Computed values

Crystal, Case, Functional, Remark, Result
a-Ga-Zn-O (cation ratio Ga:Zn = 1:2), "Zn atom (bonded to 4 O; 3.47 Å from the defect) at an O vacancy holding one H (charge -1; as H on metal; the missing O was bonded to 1 Ga and 3 Zn; nearest metals Ga at 1.8 Å, Zn at 2.1 Å, Zn at 2.2 Å, Zn at 2.8 Å and Zn at 3.2 Å)", r2SCAN meta-GGA, "not checked against measurements; a learned potential made the glass; metals trap two of the electrons, and in HSE06 such forms are almost never as stable as charge +1; without the cell's charged background, about 0.2 eV higher per unit of positive charge; with the core hole its sign may differ", "Zn 1s binding energy shift in the initial-state approximation, relative to the Zn mean in the pristine film 0.46 eV; change in the atom's initial-state Zn 1s binding energy on introducing the defect 0.56 eV"
amorphous 2:1:3 indium-gallium-zinc oxide, "Zn atom (bonded to 4 O; 3.24 Å from the defect) at interstitial H (charge -1; as a hydroxyl; nearest metals Ga at 2.3 Å, Zn at 2.6 Å, Ga at 2.6 Å, In at 2.8 Å and In at 2.8 Å)", r2SCAN meta-GGA, "not checked against measurements; a learned potential made the glass; metals trap two of the electrons, and in HSE06 such forms are almost never as stable as charge +1; includes a lasting rearrangement of the glass; without the cell's charged background, about 0.2 eV higher per unit of positive charge; with the core hole its sign may differ", "Zn 1s binding energy shift in the initial-state approximation, relative to the Zn mean in the pristine film -0.09 eV; change in the atom's initial-state Zn 1s binding energy on introducing the defect 0.07 eV"
a-In-Zn-O (cation ratio In:Zn = 1:2), "Zn atom (neighbours O at 1.90, 1.91 and 1.96 Å; H at 1.71 Å; nearest metal Zn at 2.88 Å; 1.71 Å from the defect) at an O vacancy holding one H (charge -1; as H on metal; the missing O was bonded to 3 In and 2 Zn; nearest metals In at 1.8 Å, Zn at 2.1 Å, In at 2.3 Å, In at 2.8 Å and Zn at 2.9 Å)", r2SCAN meta-GGA, "not checked against measurements; a learned potential made the glass; it may ionize in a larger cell; metals trap two of the electrons, and in HSE06 such forms are almost never as stable as charge +1; without the cell's charged background, about 0.2 eV higher per unit of positive charge; with the core hole its sign may differ", "Zn 1s binding energy shift in the initial-state approximation, relative to the Zn mean in the pristine film 0.65 eV; change in the atom's initial-state Zn 1s binding energy on introducing the defect 0.60 eV"
a-In-Zn-O (cation ratio In:Zn = 1:3), "Zn atom (bonded to 4 O; 3.49 Å from the defect) at an O vacancy (charge +2; the missing O was bonded to 2 In and 1 Zn; nearest metals In at 2.4 Å, In at 2.4 Å, Zn at 2.7 Å, Zn at 3.0 Å and Zn at 3.4 Å)", r2SCAN meta-GGA, "not checked against measurements; a learned potential made the glass; without the cell's charged background, about 0.2 eV higher per unit of positive charge; with the core hole its sign may differ", "Zn 1s binding energy shift in the initial-state approximation, relative to the Zn mean in the pristine film -0.34 eV; change in the atom's initial-state Zn 1s binding energy on introducing the defect -0.18 eV"
amorphous 1:1:4 indium-gallium-zinc oxide, "Zn atom (neighbours O at 1.89, 1.90 and 1.91 Å; nearest metal Ga at 3.16 Å; 2.19 Å from the defect) at an O vacancy (charge +2; the missing O was bonded to 2 In and 2 Zn; nearest metals Zn at 2.2 Å, Zn at 2.2 Å, Ga at 2.7 Å, In at 2.8 Å and In at 2.9 Å)", r2SCAN meta-GGA, "not checked against measurements; a learned potential made the glass; without the cell's charged background, about 0.2 eV higher per unit of positive charge; with the core hole its sign may differ", "Zn 1s binding energy shift in the initial-state approximation, relative to the Zn mean in the pristine film 0.78 eV; change in the atom's initial-state Zn 1s binding energy on introducing the defect 0.82 eV"
a-In-Zn-O (cation ratio In:Zn = 1:1), "Zn atom (bonded to 4 O and 1 H; to 4 O without the defect; 2.09 Å from the defect) at an O vacancy with one H 2.3 Å away (charge -1; as H on metal; the missing O was bonded to 1 In and 3 Zn; the metals nearest to the vacant site are In at 1.5 Å, Zn at 1.7 Å, Zn at 1.9 Å, Zn at 2.4 Å and Zn at 3.4 Å)", r2SCAN meta-GGA, "not checked against measurements; a learned potential made the glass; it may ionize in a larger cell; metals trap two of the electrons, and in HSE06 such forms are almost never as stable as charge +1; without the cell's charged background, about 0.2 eV higher per unit of positive charge; with the core hole its sign may differ", "Zn 1s binding energy shift in the initial-state approximation, relative to the Zn mean in the pristine film 0.36 eV; change in the atom's initial-state Zn 1s binding energy on introducing the defect 0.27 eV"
a-In-Zn-O (cation ratio In:Zn = 2:1), "Zn atom (bonded to 4 O; to 5 O without the defect; 3.34 Å from the defect) at interstitial H (charge -1; as H on metal; nearest metals Zn at 1.7 Å, In at 2.1 Å, In at 3.0 Å, Zn at 3.3 Å and In at 3.9 Å)", r2SCAN meta-GGA, "not checked against measurements; a learned potential made the glass; usually not the lowest form at this charge; without the cell's charged background, about 0.2 eV higher per unit of positive charge; with the core hole its sign may differ", "Zn 1s binding energy shift in the initial-state approximation, relative to the Zn mean in the pristine film -0.05 eV; change in the atom's initial-state Zn 1s binding energy on introducing the defect 0.05 eV"
amorphous Ga-Zn oxide (Ga:Zn = 1:5), "Zn atom (bonded to 4 O; 3.13 Å from the defect) at an O vacancy (charge 0; the missing O was bonded to 5 Zn; nearest metals Zn at 1.9 Å, Zn at 2.0 Å, Zn at 2.1 Å, Zn at 2.4 Å and Zn at 2.6 Å)", r2SCAN meta-GGA, not checked against measurements; a learned potential made the glass; with the core hole its sign may differ, "Zn 1s binding energy shift in the initial-state approximation, relative to the Zn mean in the pristine film 0.32 eV; change in the atom's initial-state Zn 1s binding energy on introducing the defect 0.07 eV"
a-In-Zn-O (cation ratio In:Zn = 1:5), "Zn atom (bonded to 5 O; 3.81 Å from the defect) at an O vacancy with one H 2.2 Å away (charge -1; as H on metal; the missing O was bonded to 4 Zn; the metals nearest to the vacant site are Zn at 1.6 Å, Zn at 1.6 Å, Zn at 1.9 Å, Zn at 2.3 Å and Zn at 3.4 Å)", r2SCAN meta-GGA, "not checked against measurements; a learned potential made the glass; it may ionize in a larger cell; metals trap two of the electrons, and in HSE06 such forms are almost never as stable as charge +1; without the cell's charged background, about 0.2 eV higher per unit of positive charge; with the core hole its sign may differ", "Zn 1s binding energy shift in the initial-state approximation, relative to the Zn mean in the pristine film -0.55 eV; change in the atom's initial-state Zn 1s binding energy on introducing the defect -0.04 eV"
a-Ga-Zn-O (cation ratio Ga:Zn = 1:1), "Zn atom (bonded to 4 O; 3.30 Å from the defect) at an O vacancy (charge +2; the missing O was bonded to 2 Ga and 1 Zn; nearest metals Zn at 2.0 Å, Ga at 2.2 Å, Ga at 2.9 Å, Zn at 3.3 Å and Ga at 3.5 Å)", r2SCAN meta-GGA, "not checked against measurements; a learned potential made the glass; without the cell's charged background, about 0.2 eV higher per unit of positive charge; with the core hole its sign may differ", "Zn 1s binding energy shift in the initial-state approximation, relative to the Zn mean in the pristine film 0.08 eV; change in the atom's initial-state Zn 1s binding energy on introducing the defect 0.04 eV"
amorphous 1:3:2 indium-gallium-zinc oxide, "Zn atom (bonded to 4 O; to 3 O without the defect; 3.36 Å from the defect) at interstitial H (charge +1; as a hydroxyl; nearest metals Ga at 2.4 Å, Zn at 2.6 Å, Ga at 2.7 Å, Ga at 2.9 Å and Zn at 3.0 Å)", r2SCAN meta-GGA, "not checked against measurements; a learned potential made the glass; without the cell's charged background, about 0.2 eV higher per unit of positive charge; with the core hole its sign may differ", "Zn 1s binding energy shift in the initial-state approximation, relative to the Zn mean in the pristine film 0.78 eV; change in the atom's initial-state Zn 1s binding energy on introducing the defect 0.23 eV"
amorphous 1:3:6 indium-gallium-zinc oxide, "Zn atom (bonded to 4 O; 3.66 Å from the defect) at an O vacancy (charge +2; the missing O was bonded to 1 Ga and 3 Zn; nearest metals Zn at 2.0 Å, Zn at 2.1 Å, Zn at 2.1 Å, Ga at 2.5 Å and Zn at 3.2 Å)", r2SCAN meta-GGA, "not checked against measurements; a learned potential made the glass; without the cell's charged background, about 0.2 eV higher per unit of positive charge; with the core hole its sign may differ", "Zn 1s binding energy shift in the initial-state approximation, relative to the Zn mean in the pristine film 0.27 eV; change in the atom's initial-state Zn 1s binding energy on introducing the defect -0.10 eV"
amorphous 2:3:1 indium-gallium-zinc oxide, "Zn atom (neighbours O at 2.01, 2.10, 2.11, 2.14 and 2.19 Å; nearest metal Zn at 3.01 Å), defect-free, quenched sample 3", r2SCAN meta-GGA, not checked against measurements; a learned potential made the glass, "Zn 1s binding energy shift in the initial-state approximation, relative to the Zn mean in the pristine film 0.05 eV"
amorphous 5:1:6 indium-gallium-zinc oxide, "Zn atom (neighbours O at 1.95, 1.97 and 1.98 Å; H at 1.66 Å; nearest metal Zn at 2.92 Å; 1.66 Å from the defect) at an O vacancy holding two H (charge +2; as one H on metal and a hydroxyl; the missing O was bonded to 1 In and 2 Zn; nearest metals Zn at 1.9 Å, Zn at 2.0 Å, In at 2.2 Å, Zn at 2.7 Å and Zn at 3.1 Å)", r2SCAN meta-GGA, "not checked against measurements; a learned potential made the glass; without the cell's charged background, about 0.2 eV higher per unit of positive charge; with the core hole its sign may differ", "Zn 1s binding energy shift in the initial-state approximation, relative to the Zn mean in the pristine film 0.37 eV; change in the atom's initial-state Zn 1s binding energy on introducing the defect 0.60 eV"